Simulation summary

gaseous MoO(acac), name: (acetylacetonato)oxomolybdenum by ωB97M-V//ωB97X-D3(BJ) (remark: not checked against measurements; a ground state's spin is unsure; spin-contaminated) => EA_vert 0.80 eV, EA (adiabatic) 0.97 eV
gaseous NiBr2, name: nickel dibromide by CCSD(T)//ωB97X-D3(BJ) (remark: not checked against measurements; not a one-electron transition, so may not be a spectrum's first strong band) => EA_vert 3.14 eV, anion vertical detachment energy 3.30 eV
gaseous CCl2BrI, name: bromodichloroiodomethane by ωB97M-V//ωB97X-D3(BJ) (remark: not checked against measurements) => EA_vert 0.68 eV, EA (adiabatic) 1.76 eV, anion vertical detachment energy 2.83 eV
gaseous Ta(O)H, name: hydridooxotantalum by B2GP-PLYP-D3(BJ)//ωB97X-D3(BJ) (remark: not checked against measurements; a ground state's spin is unsure; spin-contaminated) => EA_vert 1.16 eV, EA (adiabatic) 1.21 eV
gaseous RhI3, name: rhodium triiodide by PBE0-D3(BJ)//ωB97X-D3(BJ) (remark: not checked against measurements; a ground state's spin is unsure; probably a little low, as the bonds to iodine come out too short) => EA_vert 2.84 eV
gaseous ZrI, name: zirconium monoiodide by B2GP-PLYP-D3(BJ)//ωB97X-D3(BJ) (remark: not checked against measurements; a ground state's spin is unsure; spin-contaminated; probably a little low, as the bonds to iodine come out too short) => EA_vert 1.07 eV
gaseous RhO3, name: rhodium trioxide by r²SCAN-D4//ωB97X-D3(BJ) (remark: not checked against measurements; the double hybrid and the other functionals disagree) => EA_vert 3.42 eV, EA (adiabatic) 3.57 eV, anion vertical detachment energy 3.67 eV
gaseous GaF2I, name: difluoroiodogallium by PBE0-D3(BJ)//ωB97X-D3(BJ) (remark: not checked against measurements; probably a little low, as the bonds to iodine come out too short) => EA_vert 0.77 eV, anion vertical detachment energy 3.10 eV
gaseous TiBr, name: titanium monobromide by r²SCAN-D4//ωB97X-D3(BJ) (remark: not checked against measurements) => EA_vert 0.91 eV, EA (adiabatic) 0.93 eV, anion vertical detachment energy 1.01 eV
gaseous Ni(EtCp)H, name: (ethylcyclopentadienyl)hydridonickel by r²SCAN-D4//ωB97X-D3(BJ) (remark: not checked against measurements; the double hybrid and the other functionals disagree) => EA_vert 0.97 eV, EA (adiabatic) 1.05 eV
gaseous TiI4, name: titanium tetraiodide by r²SCAN-D4//ωB97X-D3(BJ) (remark: not checked against measurements; probably a little low, as the bonds to iodine come out too short) => EA_vert 2.26 eV, anion vertical detachment energy 2.77 eV
gaseous AlH3, name: aluminium trihydride by PBE0-D3(BJ)//ωB97X-D3(BJ) (remark: not checked against measurements) => EA_vert 0.31 eV, EA (adiabatic) 0.49 eV, anion vertical detachment energy 1.03 eV
gaseous MnO2, name: manganese dioxide by B2GP-PLYP-D3(BJ)//ωB97X-D3(BJ) (remark: not checked against measurements; spin-contaminated) => EA_vert 2.31 eV, EA (adiabatic) 2.42 eV
gaseous SeI, name: selenium monoiodide by r²SCAN-D4//ωB97X-D3(BJ) (remark: not checked against measurements; probably a little low, as the bonds to iodine come out too short) => EA_vert 2.25 eV, anion vertical detachment energy 2.37 eV
gaseous [GaI3]2, name: gallium triiodide dimer by ωB97M-V//ωB97X-D3(BJ) (remark: not checked against measurements; probably a little low, as the bonds to iodine come out too short) => EA_vert 1.60 eV, vertical detachment energy (VDE) of the structurally rearranged anion 4.37 eV
gaseous MoCl4I, name: tetrachloroiodomolybdenum by PBE0-D3(BJ)//ωB97X-D3(BJ) (remark: not checked against measurements; probably a little low, as the bonds to iodine come out too short) => EA_vert 3.70 eV, anion vertical detachment energy 4.16 eV